Computed values

- Cs3Re2NCl10 (I4/mmm, tetragonal): r2SCAN+rVV10 average Cs Bader charge 0.88 e, average Re Bader charge 2.04 e, average N Bader charge -0.88 e, average Cl Bader charge -0.59 e
- C22H16AgN2O8S8 (P-1): r2SCAN+rVV10 V/N 11 Å³ per atom